{"formula": "pyridine adsorbed on AlN(10-10), with one OH on each top Al and one H on each top N", "case": "intact molecule, surface coverage 1.08 nm^-2", "xc": "r2SCAN+rVV10", "remark": "the surface is metastable, as it has a lower form", "shortest H···N hydrogen-bond distance (surface O-H donor) [angstrom]": 1.83}